First-principles data

At the LDA+SOC level, PtTe2 [P-3m1] (+3% uniaxial strain along [0001]) shows an electronic density of states near the Fermi level (within about 0.2 eV) of 0.470 states/eV per atom and a mean Fermi speed of 5.169 10⁵ m/s.